First-principles data

At the HSE06 level, a Li–Al defect pair (LiZn–AlZn) in IGZO (space group P2/m, No. 10) (cation-ordered structure, lowest-energy configuration for each charge state) (remark: not checked against measurements) shows a (0/+) donor level above the valence band of 0.27 eV, a dε(+1/0)/dP, referenced to the VBM of -27 meV/GPa and a rate of change with pressure of E$_C$ − E$_T$ for the (+1/0) level of 50 meV/GPa.